DFT results

RPBE//rev-vdW-DF2 predicts that *Al(CH3)3 + *CuI → *Al(CH3)3I + *Cu on Al-terminated θ-phase CuAl2(001) (remark: only an estimate, as no saddle converged; further bonds break past the saddle) has an E_act vs. separately adsorbed reactants of 0.88 eV.
RPBE on rescaled rev-vdW-DF2 geometries gives Mn in place of one Ir atom in the top plane of the stepped Ir(211) surface (remark: the same calculation in rev-vdW-DF2 missed its lab check on pure metals) a ΔE_subst with atomic Mn(g) as source and Ir(s) as sink of -4.21 eV and a segregation energy relative to the equivalent site 4.6 Å below the surface (negative if this site is favored) of -0.35 eV.
HSE06 on r2SCAN geometries predicts that an O atom (bonded to 1 In and 2 Ga; 3.68 Å from the defect) at an O vacancy (charge 0; the missing O was bonded to 2 In and 1 Zn; nearest metals Zn at 1.6 Å, In at 1.9 Å, In at 2.5 Å, Ga at 3.0 Å and Ga at 3.5 Å) in InGaZnO4 in a low-density amorphous state at 4.75 g/cm³ (remark: such values missed their lab check; a learned potential made the glass) has a ¹⁷O quadrupole coupling C_Q (eQV_zz/h) of 5.93 MHz.
r2SCAN+rVV10 gives one HCl molecule in methylated silica glass (SiCOH) with equal numbers of methyl groups and Si atoms (simulation cell Si22C22O33H66) (lowest-energy solute site in one amorphous cell, centred 2.51 Å from the nearest atom of the solute-free host, minimum solute–host separation r(H–O) = 1.82 Å) (remark: not checked against measurements; the glass is a bond-switching model) an E(host + dissolved gas) − E(host) − E(free gas) of -0.42 eV and a ZPE correction to the solution energy of 0.06 eV.